Calculated properties

At the r2SCAN meta-GGA level, Hf₁₅WO₃₂ [Cm, no. 8] shows a bulk modulus K of 241 GPa.

According to r2SCAN meta-GGA, ordered Cd₀.₆Zn₀.₄Te₀.₂Se₀.₈ [Imm2, no. 44] has a bulk modulus K of 52 GPa.

According to r²SCAN+rVV10, AgCuCdGeSe₄ [I-4, no. 82] has a ρ_calc of 5.74 g/cm3 and an energy relative to competing phases of 4 meV/atom.

At the r²SCANh level, MnIn₁₅Sb₈P₈ [C2, no. 5] shows a volume of 29.5 A^3/atom.

According to r²SCANh, ordered Sr₀.₀₆₂₅Ca₀.₉₃₇₅GeN₂ [I-4, no. 82] has a volume of 13.1 A^3/atom.

At the r2SCAN meta-GGA level, the orthorhombic sodium tantalate (010) surface [Pnma, no. 62] shows an ionization potential of 5.63 eV.

At the DFT (PBEsol) level, the YZrRu₂ (114) surface [P4/mmm, no. 123] shows a work function Φ of 3.51 eV.

At the r²SCAN+rVV10 level, an interstitial F atom (Fᵢ) in ordered ZnTe₀.₇₅Se₀.₂₅ [P-43m, no. 215] (remark: may include the filling of a band) shows a F binding energy (one added atom) of 1.93 eV.

At the r²SCAN+rVV10 level, Ti2In2N [R-3m] shows a net spin moment of 0.00 μB/atom.

According to r2SCAN meta-GGA, Bi₂MgSnO₆ [P2₁/c, no. 14] has a bulk modulus K of 146 GPa.

At the r2SCAN meta-GGA level, Ti₃CrAl₂ [Cmmm, no. 65] shows a ρ_calc of 4.54 g/cm3, an energy relative to competing phases of 45 meV/atom, an E_coh per atom of 4.41 eV/atom and a Fermi-level density of states of 0.28 per eV per atom.

According to r2SCAN meta-GGA, ZrTi₂Co₃ [P-3m1, no. 164] has a volume of 14.4 A^3/atom.